Simulation summary

Calculations on cubic aluminum phosphide ((001)-plane biaxial strain: -1.5%) with GGA-PBE yield an E_strain of 3.839 meV per atom and an average in-plane normal stress (+ tensile, − compressive) of -1.995 GPa.